DFT-r2SCAN predicts that In on Si's site near Si on Co's site in CoSi₂ (Fm3̄m) has a Δr(In, nearest ideal Si site) of 0.04 angstrom.